We ran r2SCAN on S6ScY5 (space group C2/m) and found that its average volume of yttrium atoms by Bader partitioning is 15.1 Å3, its average volume of scandium atoms by Bader partitioning is 11.5 Å3 and its average volume of sulfur atoms by Bader partitioning is 26.6 Å3.

We ran r²SCAN+rVV10 on PuRbTe4 (space group P4/nbm) and found that its VBM-referenced center of mass of the occupied Te 5s partial DOS is -10.72 eV, its number of electrons in occupied 5p states per Te atom is 4.3 and its VBM-referenced center of mass of the occupied Te 5p partial DOS is -2.27 eV.

When AlAuTe2 (space group I-42m) is calculated with r²SCAN+rVV10, the minimum Au–Te interatomic distance is 2.56 Å and the minimum Al–Te interatomic distance is 2.70 Å.

When C4H14MgN2O10P2 (space group P21) is calculated with r²SCAN+rVV10, the calculated direct gap E_g^dir is 4.38 eV.

We ran r²SCAN+U on AgCoF3 (space group C2/m) and found that its electron effective mass m* is 0.59 mₑ.

We ran r2SCAN on Ti2V4Ga3C3 (space group C2/c) and found that its density of states at the Fermi energy is 0.43 per eV per atom.

When C22H32N6O6 (space group P-1) is calculated with r²SCAN+rVV10 shifted to the HSE06 gap, the zero-frequency electronic refractive index is 1.70, the ion-clamped dielectric constant is 2.88, the 589 nm refractive index is 1.73, the birefringence Δn at long wavelengths is 0.284, the birefringence value (Δn) at λ = 589 nm is 0.317 and the V_d is 30.

When CaLa3Se6Y2 (space group C2/m) is calculated with r²SCAN+rVV10, the rigidity modulus is 37.4 GPa, the Young's modulus is 96.3 GPa, the transverse contraction ratio is 0.29, the crystallographic density D_x is 5.88 g cm⁻³, the K is 75.2 GPa and the universal anisotropy index A^U is 2.8.

We ran r²SCAN+rVV10 shifted to the HSE06 gap on C7H6CuN4 (space group Cmcm) and found that its zero-frequency electronic refractive index is 1.72, its ion-clamped dielectric constant is 2.98, its 589 nm refractive index is 1.76, its birefringence Δn at long wavelengths is 0.218, its birefringence value (Δn) at λ = 589 nm is 0.245 and its V_d is 29.

When O8RbTi4 (space group Cm) is calculated with r²SCAN+U, the minimum Ti–O interatomic distance is 1.85 Å and the minimum Rb–O interatomic distance is 2.97 Å.

We ran r²SCAN shifted to the HSE06 gap + SOC on BiNaS4Sr2 (space group Imma) and found that its zero-frequency electronic refractive index is 2.56, its ion-clamped dielectric constant is 6.57, its 589 nm refractive index is 2.95, its birefringence Δn at long wavelengths is 0.141, its birefringence value (Δn) at λ = 589 nm is 0.327 and its absorption threshold for vertical transitions at α = 1 μm⁻¹ is 2.18 eV.

We ran r2SCAN on Al2Pd (space group I4/mmm) and found that its L* (CIELAB colour) is 77, its CIE 1976 a* coordinate is 3, its color parameter b* is -3 and its chroma C* is 5.